{"formula": "methylated amorphous SiO2 (a model of SiOCH), with 2.8 Si-CH3 and 1.4 OH per nm²", "case": "reaction [C5H9N2]* + RuO4 → [C5H9N2]O2RuO2* at a full inhibitor layer of 1,3-dimethylimidazol-2-ylidene (bound by IMe + H* → C5H9N2*; 0.7 per nm²), 1.45 nm² cell", "xc": "optB88-vdW//r²SCAN+rVV10", "remark": "not checked against measurements; a product has no bond to the surface, and might desorb; one patch of a glass that a learned potential made; the slab may have a lower form", "reaction energy before product desorption, relative to the separated reactants [eV]": -0.80}
{"formula": "the reaction Co(CH2CHCH2)* → Co(CH2CHCH)* + H* on Co/Si-terminated CoSi(100) precovered with 15.4 Si per nm²", "case": "1.17 nm² cell", "xc": "RPBE//rev-vdW-DF2", "remark": "this method puts whole depositions too far uphill; the surface itself rearranges; the layer rearranges into a higher form than its reference, and a lower one may exist", "reaction energy E_rxn, non-interacting separate adsorbates [eV]": 0.13}
{"formula": "AlN(0001) with 75% of the surface Al atoms bearing NH2 and 25% bearing NH3", "case": "reaction N-H* + Mo(NtBu)2(NMe2)2 → N-Mo(NtBu)2(NMe2)* + HNMe2 (Mo(NtBu)2(NMe2)2 = bis(tert-butylimido)bis(dimethylamido)molybdenum), lateral cell area: 1.00 nm²", "xc": "ωB97M-V//r²SCAN+rVV10", "remark": "not checked against measurements; the polar slab has an unscreened field", "reaction energy between isolated reactants and isolated products [eV]": -0.76}
{"formula": "the reaction Cu(CF3C(O)CC(CF3)O)* → Cu* + CF3C(O)CC(CF3)O* on Cu(111)", "xc": "RPBE//rev-vdW-DF2", "remark": "this method puts whole depositions too far uphill", "reaction energy E_rxn, non-interacting separate adsorbates [eV]": 0.09}
{"formula": "bare Ru(0001) surface", "case": "reaction MeSH → CH3S* + H* (MeSH = methanethiol), lateral cell area: 1.01 nm²", "xc": "optB88-vdW//r²SCAN+rVV10", "remark": "not checked against measurements", "reaction energy before product desorption, relative to the separated reactants [eV]": -2.72}
{"formula": "SiHN(CH3)2* ⟶ N(CH3)2* + SiH* dissociation on the mixed Ru/Si-terminated (110) facet of RuSi (CsCl type)", "xc": "RPBE//rev-vdW-DF2", "remark": "not checked against measurements", "reaction energy E_rxn, non-interacting separate adsorbates [eV]": 1.05}
{"formula": "*Al(CH3)2 + *RuF5 → *Al(CH3)2F + *RuF4 on Al-terminated RuAl(100)", "xc": "optB88-vdW//rev-vdW-DF2", "remark": "this method puts whole depositions too far uphill", "reaction energy E_rxn, non-interacting separate adsorbates [eV]": -2.67}
{"formula": "dissociation of adsorbed Rh(C2H5)(CO)2 into adsorbed Rh(C2H4)(CO)2 and H on Rh(111)", "xc": "RPBE//rev-vdW-DF2", "remark": "this method puts whole depositions too far uphill", "reaction energy E_rxn, non-interacting separate adsorbates [eV]": -0.38}
{"formula": "surface decomposition of SiHF* to SiH* + F* on the Si termination of TaSi2(10-12)", "xc": "r²SCAN+rVV10//rev-vdW-DF2", "remark": "not checked against measurements; the surface itself rearranges", "reaction energy E_rxn, non-interacting separate adsorbates [eV]": 0.04}
{"formula": "conversion of adsorbed MoHF5 and adsorbed hydrogen into adsorbed MoF5 and adsorbed H2 on Mo(110)", "xc": "optB88-vdW//rev-vdW-DF2", "remark": "this method puts whole depositions too far uphill", "reaction energy E_rxn, non-interacting separate adsorbates [eV]": 0.12}
{"formula": "Si(001)-(2×1) with all other surface sites capped by H", "case": "reaction BH3(g) → BH2* + H* (dissociative adsorption) at neighbouring atoms of two dimers in one row (bare Si and bare Si), 2.36 nm² slab cell", "xc": "rev-vdW-DF2//r²SCAN+rVV10", "remark": "not checked against measurements", "reaction energy from separated reactants to product [eV]": -2.37}
{"formula": "hydroxylated monoclinic HfO2(-111), with 2.3 terminal OH and 2.3 bridging OH per nm²", "case": "reaction O-Hf(NMe2)3* → O-HfH(NMe2)2* + MeN=CH2 (β-hydride elimination; following O-H* + Hf(NMe2)4 → O-Hf(NMe2)3* + HNMe2; the grafted Hf is bonded to two O of the surface), 1.31 nm² cell", "xc": "HSE06-D3(BJ)//r²SCAN+rVV10", "remark": "not checked against measurements", "energy of reaction to the separated products [eV]": 2.53, "reaction energy to the separated products at the best site found [eV]": 2.38, "reaction energy, final state = products on the surface before desorption [eV]": 1.76, "desorption energy of the gaseous product [eV]": 0.76}